[PBE] GeSnS2Se2, atomically thin sheet: E_vac − E_CBM = 5.7 eV
[PBE] HfZrS4, sheet, +1.5% biaxial strain in its plane: E_vac − E_CBM = 5.2 eV